We ran HSE06+D3 on BeBrCl in Cmc2_1 and found that its calculated min. direct gap is 7.16 eV and its density is 3.15 g/cm3.
When NdIr2 in Fd-3m is calculated with DFT (PBE) (remark: 4f moments left out), the magnetic moment per atom is 0.00 μB/atom. In experiments on it, the saturation moment per atom is 0.533 μB (MgCu2 type, 0 K).
When layered LiFeO2 in R-3m (element: Li) is calculated with r2SCAN+U, the avg. E_bind of Li in the lattice is 4.25 eV per atom, the V_avg for 100% Li extraction is 4.25 V, the volume change upon lithium uptake relative to the lithium-free structure is 6.9 %, the energy above the convex hull of competing phases for the host emptied of all lithium is 272 meV/atom and the mean Li extraction potential from full to zero Li content is 4.25 V.
We ran r2SCAN meta-GGA on Ba2CoH5 in I4mm and found that its density is 4.60 g/cm3, its E_hull (compound itself excluded from the hull) is 47 meV/atom and its cohesive energy is 3.06 eV per atom.